First-principles data

Crystal	Space group	System	Functional	CBM effective mass [m_0]
BN	F-43m	at 2 GPa	GFN1-xTB (tight binding)	0.92